Task: estimate the PBE result for VHfB4 (Immm).
Answer: mean separation ⟨d⟩ between vanadium and its 12 closest neighbors 2.423 Å